Simulation summary

When Sr2SCl2 (P-3m1) is calculated with optB88-vdW (remark: doubtful: it relaxed to a cell whose proportions differ from the given one's by over 8%), the elastic constant C13 is 32.12 GPa, the elastic constant C33 is 31.25 GPa, the elastic constant C44 is 28.41 GPa and the Poisson's ratio (Hill average) is 0.309. When SrCa₂N₂ (P-3m1, trigonal) is calculated with DFT (PBEsol), the elastic constant C13 is 52.61 GPa, the elastic constant C33 is 74.98 GPa, the elastic constant C44 is 49.59 GPa, the Poisson's ratio (Hill average) is 0.308, the longitudinal speed of sound in a polycrystal is 5.539 km/s and the transverse speed of sound in a polycrystal is 2.919 km/s.